formula; space group; method; remark; net magnetization [μB/atom]
Ba3Nb2Mo2O12; I4_1/amd, #141; r2SCAN; -; 0.00
Na4CdO3; Imm2, #44; r2SCAN+rVV10; -; 0.00
Sc3PbB; Pm-3m; r2SCAN; -; 0.00
Mn2Be; I4/mcm; r2SCAN; the magnetic order is undecided; 0.00
Zn3PtO5; Pmn2_1, #31; r2SCAN+rVV10; -; 0.00
AlTe; R3m; r2SCAN; -; 0.00
Ba2Sr2BeO5; P-1, #2; r2SCAN+rVV10; -; 0.00
Pb4Ni4O13; F-43m, #216; r2SCAN; -; 0.16
Ti2MoN4; Pmma, #51; r2SCAN; -; 0.00
TiWN3; C2/m, #12; r2SCAN; -; 0.00
YZn3GaBi4; P-3, #147; r2SCAN+rVV10; -; 0.00
Al4Ge3; P2/m, #10; r2SCAN; -; 0.00
MnNb12O11; I4/mmm, #139; r2SCAN; the magnetic order is undecided; 0.04
La2PdS5; Pbam, #55; r2SCAN+rVV10; -; 0.00
MnFe6In3GaTiO18; Pnn2; r2SCAN+U; -; 0.17
Ag2NbO3; R-3, #148; r2SCAN; -; 0.00
Mn3PtSb2; I-42d, #122; r2SCAN; -; 0.84
ZnSO3·5H2O; P1, #1; r2SCAN+rVV10; -; 0.00
MgSe; P4_2/mmc, #131; r2SCAN; -; 0.00
Cs2MnI2Cl4; I4/mmm, #139; HSE06; -; 0.33
Ni3SiO5; P2_1/m, #11; r2SCAN+U; -; 0.11
TaVS2; P6_3/mmc, #194; r2SCAN+rVV10; -; 0.00
Ti2OSe2; P2_1/m, #11; r2SCAN+rVV10; -; 0.00
Mg3Al3N5; Pc, #7; HSE06; -; 0.00
Sr4Co3RuO12; I4_1/a, #88; r2SCAN+U; the magnetic order is undecided; 0.65
InTi3N3; P63/mmc; r2SCAN; the magnetic order is undecided; 0.00
K2Si2O5·10H2O; C2; r2SCAN+rVV10; -; 0.00
SrNbWO6; P2_1/c, #14; r2SCAN; -; 0.00
Rh2PdSi3; P-62m, #189; r2SCAN; -; 0.00
LiZn2InTe4; I-42m; HSE06; -; 0.00
MnO; Pm-3n, #223; r2SCAN+U; -; 0.00
syngenite (K2Ca(SO4)2·H2O); -; r2SCAN+rVV10; -; 0.00